Computed values

gaseous Cr(CO)5(PF3), name: pentacarbonyl(trifluorophosphine)chromium by G0W0@ωB97X-D3(BJ)//ωB97X-D3(BJ) (remark: not checked against measurements) -> negative of the energy of occupied level 13 relative to vacuum, counted from the highest, degenerate levels grouped 19.2 eV, negative of the energy of occupied level 14 relative to vacuum, counted from the highest, degenerate levels grouped 19.3 eV, negative of the energy of occupied level 15 relative to vacuum, counted from the highest, degenerate levels grouped 20.0 eV, negative of the energy of occupied level 16 relative to vacuum, counted from the highest, degenerate levels grouped 22.7 eV, negative of the energy of occupied level 17 relative to vacuum, counted from the highest, degenerate levels grouped 34.9 eV, negative of the energy of occupied level 18 relative to vacuum, counted from the highest, degenerate levels grouped 38.5 eV
gaseous TiF3(NMe2), name: (dimethylamido)trifluorotitanium by G0W0@ωB97X-D3(BJ)//ωB97X-D3(BJ) (remark: not checked against measurements) -> negative of the energy of occupied level 13 relative to vacuum, counted from the highest, degenerate levels grouped 16.7 eV, negative of the energy of occupied level 14 relative to vacuum, counted from the highest, degenerate levels grouped 20.8 eV, negative of the energy of occupied level 15 relative to vacuum, counted from the highest, degenerate levels grouped 23.8 eV, negative of the energy of occupied level 16 relative to vacuum, counted from the highest, degenerate levels grouped 28.2 eV, negative of the energy of occupied level 17 relative to vacuum, counted from the highest, degenerate levels grouped 35.5 eV